Simulation summary

Crystal, Case, Functional, Remark, Interface distance d from the film's terminal cations to the electrode's first atomic layer [Å], Buckling of the first electrode layer [Å], Q_Bader/A of the electrode's nearer half [e/nm²], Mean Bader charge q_Bader of the film's outermost N [e], max. height of film N above the film's terminating cation layer [Å]
wurtzite-structured Al₀.₈₆B₀.₁₄N(0001) thin film with molybdenum-terminated MoN(0001) top and bottom electrodes shorted together, "8 cation planes thick, ordered alloy with zigzag chains of the rarer cation, NiAs-type MoN strained to fit the film, single domain, at the interface that the polarization points toward", r2SCAN+rVV10, not checked against measurements; the electrode is strained by up to 6.4%; an interface reacted; the film reconstructed here, 2.58, 0.21, -2.22, -2.32, 1.06